Computed values

Crystal; Symmetry; Theory; Result
LiMgCl3; C2/m; HSE06; theoretical band gap 6.75 eV
CaLa2Cu3Si3; P-6m2; r2SCAN; energy of formation -0.59 eV per atom